formula, case, theory, remark, electron work function [eV]
silicon diphosphide, "S substituting for P (SP) (site 2 of 4) in a sheet, substituted fraction x = 1/32", DFT-HSE06, doubtful, 4.32